{"compound": "Cu2MgBa2", "space_group": "R-3m", "system": "(0001) surface plane", "method": "DFT-r2SCAN", "ΔE_ads of undissociated CO2 at the r²SCAN level [eV]": -2.55}
{"compound": "MnCu4Te4", "space_group": "P-3m1", "method": "DFT-r2SCAN", "cell volume per atom [Å3/atom]": 23}
{"compound": "Ti3PtN2", "space_group": "P63/mmc", "method": "DFT-r2SCAN", "computed Eg [eV]": 0.0}
{"compound": "NiCaN", "space_group": "P42/mmc", "system": "(001) surface plane", "method": "RPBE", "H adsorption energy (RPBE) [eV]": 0.05}
{"compound": "LuCuO2", "space_group": "R-3m", "method": "DFT-r2SCAN", "computed minimum direct band gap [eV]": 2.98}
{"compound": "La2Ni4GeP3", "space_group": "P4mm", "method": "DFT-r2SCAN", "B0 [GPa]": 107}
{"compound": "WYN2", "space_group": "P-1", "method": "r2SCAN+rVV10", "B0 [GPa]": 264}
{"compound": "SnTm8Pb15Sb8O48", "space_group": "P1", "method": "r2SCANh", "remark": "4f levels left out", "computed Eg [eV]": 3.5}